First-principles data

KNaNiF₆ [No. 216] by PBEsol (remark: doubtful: it includes the strain energy of another functional's geometry) -> energy of mixing from K2NiF6 and Na2NiF6 in the Fm-3m structure 9.908 meV/atom